formula; symmetry; system; theory; result
LaPdSi; P-6m2; -1.2% uniaxial strain along [1-100]; HISS+SOC; "density of states N(E) averaged over approximately EF ± 0.2 eV 0.494 states/eV per atom; average band velocity magnitude at EF 5.655 10⁵ m/s; E(ε) − E(0) 0.850 meV atom⁻¹; σ_uniaxial (tensile > 0) -1.007 GPa"
Cu2ZnSiSe2Te2; Fmm2; uniaxial strain ε = -2% along [001]; SCAN; calculated E_gap 0.27 eV
Hg4SSe3; Cm; -; Stillinger-Weber (force field); "Hill shear modulus 20.00 GPa; Young's modulus (Voigt–Reuss–Hill average) 53.55 GPa; Poisson's ratio νH in the Hill approximation 0.339; isotropic aggregate VP 3.176 km/s; isotropic aggregate VS 1.568 km/s; θD^el 174.0 K"
Mg2MnHf3Ir6; Immm; -; DFT-PBEsol; "density of states N(E) averaged over approximately EF ± 0.4 eV 0.310 states/eV per atom; spin polarization near EF 1.59 %; Hill shear modulus 86.18 GPa; Young's modulus (Voigt–Reuss–Hill average) 227.6 GPa; max. atomic spin moment ms 3.885 Bohr magnetons; Poisson's ratio νH in the Hill approximation 0.320"